crystal	space group	system	theory	E_vac − E_VBM [eV]
NaSbTe2	R-3m, #166	(11-20)-oriented surface, slab thickness = 8.7 Å	GGA-PBEsol	4.6